formula & symmetry & system & method & remark & result \\
\hline
SrCuMnTe$_{3}$ & #11 & - & PBEsol+SOC & - & magnetization M 0.69 μB/atom \\
CaPb2SnTe4 & P2/m & neutral Sn-on-Te antisite (next to 1 Ca, 3 Pb and 2 Sn), 32-atom cell, from the pure elements & DFT-r2SCAN & - & energy of formation 2.43 eV \\
vanadium monosulfide & #62 & (110) surface, 4.1 Å film & DFT-r2SCAN & - & average nearest-neighbor distance ⟨d$_{NN}$⟩ 2.259 Å; height difference between the highest and lowest nuclei in the film 4.217 Å; shortest interatomic distance 2.229 Å \\
BaMgO$_{2}$ & #62 & - & DFT-HSE06 & doubtful: it includes the strain energy of another functional's geometry & formation energy from the elements -2.61 eV/atom \\
Co$_{2}$Pt$_{3}$ & #139 & - & HISS & - & density of states N(E) averaged over approximately E$_{F}$ ± 0.4 eV 0.272 states/eV per atom; spin polarization near the Fermi level -23.65 %; maximum site-projected spin moment 2.473 μ_B \\
CaNiSiGe$_{2}$ & #107 & - & DFT-PBEsol & - & atomic volume 17.1 Å3/atom \\
stannite-type Cu$_{2}$HgSiTe$_{4}$ & - & lead substitutional on copper (Pb$_{Cu}$), 1 in 10 & DFT-r2SCAN & - & substitution energy E$_{sub}$ 1.21 eV \\
Ti4Al3 & P63/m & - & EAM (force field) & - & lowest zone-center optical phonon frequency (negative if imaginary) 94.55 cm^-1 \\